{"formula": "Mo thermal ALD on Mo(321) with Mo(C6H6)2 as the precursor and NH3 as the co-reactant", "case": "doses: 10 Pa for 2 s then 100 Pa for 10 s, with 5 s purges", "xc": "a mean-field microkinetic model on optB88-vdW//rev-vdW-DF2 (worse than guessing on published processes)", "remark": "this model missed its lab check; every site acts as a step edge in the model; the precursor already loosens a ligand as it lands; the model has no sink for the precursor's carbon, so any that stays limits growth; saturation is unsure, as dense layers rebuild the surface; no growth of Mo, with solid C favoured; that may be false, as this functional puts deposition too far uphill", "net GPC (Mo, 200 °C) [atoms/nm²]": 0.00, "net GPC (Mo, 300 °C) [atoms/nm²]": 0.00, "net GPC (Mo, 400 °C) [atoms/nm²]": 0.00}